DFT (r2SCAN) run on AgLa2Pd (space group P2_1/m) finished: bulk modulus B_0 = 59 GPa